We ran r2SCAN+rVV10 on the Wulff shape of zinc blende (F-43m) GaN (with water at a chemical potential of -1.0 eV from a free molecule's energy at 0 K, built from the faces (110)) (remark: not checked against measurements) and found that its area share of the (110) faces is 100 %.